DFT results

Mn8Si(110) surface (space group I4/mmm, tetragonal), 20.8 Å thick film by SevenNet-l3i5 (machine-learned potential) => surface energy 2.83 J/m²
CdHg2S3(100) surface (space group Imm2, orthorhombic), 10.4 Å thick film by r²SCAN+SOC (remark: doubtful: it includes the strain energy of another functional's geometry) => surface energy 0.32 J/m²
Y4InSnC2(11-20) surface (space group P-6m2, hexagonal), 7.1 Å thick film by HSE (remark: doubtful: it includes the strain energy of another functional's geometry) => surface energy 1.13 J/m²
Sr6AlSb2 (space group P-62m), (10-10) surface, 22.4 Å film by GGA-PBEsol => surface energy 0.44 J/m²